Calculated properties

With DFT (PBEsol), we obtain for the (110) surface of Ru2Rh2NiAl5 in P4mm (6.3 Å film) a workfunction of 4.87 eV.

With TM, we obtain for a (10-10) slab of dihafnium nitride in P-3m1 (thickness t = 8.3 Å) a workfunction of 3.67 eV.